Compound; System; Theory; Remark; Result
the reaction CCHOH* + O* → CCHO* + OH* on Ru(0001); -; r2SCAN+rVV10//rev-vdW-DF2; not checked against measurements; energy change of the surface reaction, each species adsorbed on its own 0.57 eV
a-SiO2 with an OH site density of 4.1 sites/nm²; "reaction [C2H3O2]* + Ru(EtCp)(dmpd) → dmpd* + [C2H3O2]Ru(EtCp)* (Ru(EtCp)(dmpd) = (2,4-dimethylpentadienyl)(ethylcyclopentadienyl)ruthenium) at a full inhibitor layer of acetic acid (bound by AcOH + OH* → C2H3O2* + H2O; 3.4 per nm²), cell footprint 1.45 nm²"; r2SCAN+rVV10; "not checked against measurements; one patch of a glass that a learned potential made; the slab has a lower form"; "ΔE_r for forming the adsorbed products from the non-interacting reactants 0.16 eV; E(separated products) − E(separated reactants) 2.10 eV"
bond-breaking step that turns adsorbed Ti(NH3)F into adsorbed Ti(NH3) plus fluorine adatom on N/Ti-terminated TiN(100); -; r2SCAN+rVV10//rev-vdW-DF2; this method puts whole depositions too far uphill; energy change of the surface reaction, each species adsorbed on its own 1.22 eV
*IrHF5 + *H → *IrF5 + *H2 on Ir(111); -; RPBE//rev-vdW-DF2; this method puts whole depositions too far uphill; energy change of the surface reaction, each species adsorbed on its own 0.49 eV
bond-breaking step that turns adsorbed CH2OH into adsorbed CHOH plus hydrogen adatom on Al/Rh-terminated RhAl(110); -; RPBE//rev-vdW-DF2; not checked against measurements; energy change of the surface reaction, each species adsorbed on its own 0.08 eV
Si0.5Ge0.5(100)-(2×1) slab with every dimer atom bonded to a single Cl; "etch step (*Si)GeCl3 + *Si-Cl → *Si-*Si + GeCl4(g), where the two that stay were already bonded before the step (GeCl4 leaving, with a neighbour's Cl; once the site has reacted with 2 Cl2), site with one Ge atom initially bonded to three Cl (2.17, 2.17, 2.17 Å) and one Si (2.52 Å), 1.22 nm² surface cell"; HSE06-D3(BJ)//r2SCAN+rVV10 with a ωB97M-V cluster correction; "not checked against measurements; includes the strain of a crowded layer; one random arrangement of the alloy"; surface reaction energy before product desorption 0.03 eV
the reaction SiCl2OCH(CH2N(CH3)2)(CH3)* → dmap* + SiCl2* on Ni-terminated δ-Ni2Si(100) (axes b < a < c); dmap: 1-dimethylamino-2-propoxide; RPBE//rev-vdW-DF2; not checked against measurements; energy change of the surface reaction, each species adsorbed on its own 0.46 eV
surface reaction cyclo[CCH(O)CHCHCHCH](ads) → cyclo[CCH(O)CCHCHCH](ads) + H(ads) on Mo(111); -; RPBE//rev-vdW-DF2; not checked against measurements; energy change of the surface reaction, each species adsorbed on its own -0.20 eV
F-covered NiAl(110) (9.7 F/nm² on the terrace); etch step *AlF2 + *F → AlF3(g) (the Al is an adatom, and takes F from the terrace), simulation cell with a 0.92 nm² cross-section parallel to the surface; rev-vdW-DF2//r2SCAN+rVV10; not checked against measurements; ΔE_rxn with the product adsorbed in its lowest-energy form found -1.02 eV
clean AlAs (110); reaction Bi (adatom) + As (top layer) → Bi (top layer) + As (adatom) (an adatom's exchange into the top layer), cell cross-section 1.36 nm² parallel to the surface; RPBE//r2SCAN+rVV10; not checked against measurements; energy change of the reaction 0.88 eV
NiSi(010) surface step CH2CCHC(ad) → CHCCHC(ad) + H(ad) (Ni/Si-terminated, cell edges b < a < c); -; RPBE//rev-vdW-DF2; "not checked against measurements; the surface itself rearranges"; energy change of the surface reaction, each species adsorbed on its own 0.66 eV
amorphous WO3 with 4.1 OH per nm² (a model of tungsten's native oxide); "reaction [C2H3O2]* + Hf(NMe2)4 → NMe2* + [C2H3O2]Hf(NMe2)3 (Hf(NMe2)4 = tetrakis(dimethylamido)hafnium) at a full inhibitor layer of acetic acid (bound by AcOH + OH* → C2H3O2* + H2O; 3.4 per nm²), less one molecule per cell,, 1.46 nm² cell"; r2SCAN+rVV10; "not checked against measurements; may be too low, as electrons probably enter the slab's coarsely sampled conduction band; one patch of a glass that a learned potential made"; "ΔE_r for forming the adsorbed products from the non-interacting reactants -1.88 eV; E(separated products) − E(separated reactants) -1.17 eV"